Calculated properties

hexagonal copper(I) arsenide [P6$_3$22, no. 182]
functional: vdW-DF-C09
mean density of states in a window of roughly ±0.2 eV centred on E$_F$: 0.420 states/eV per atom